At the r²SCAN level, tetragonal SrRh4B4 (P42/n) shows a partial DOS of Sr 4d states at E_F per eV and Sr atom of 0.27, a partial DOS of Rh 4d states at E_F per eV and Rh atom of 0.64 and a partial DOS of B 2p states at E_F per eV and B atom of 0.23.

According to r²SCAN, Ca3Zn4Al7 (C2/m) has a partial DOS of Ca 3d states at E_F per eV and Ca atom of 0.40, a partial DOS of Zn 3d states at E_F per eV and Zn atom of 0.012 and a partial DOS of Al 3p states at E_F per eV and Al atom of 0.32.